Benchmark for A-type Am2O3

Density. Calculations give 11.99 g/cm³ with r²SCAN. Measurements give 11.77 g/cm³ (hexagonal, 298 K) and 11.68 g/cm³ (β, hexagonal).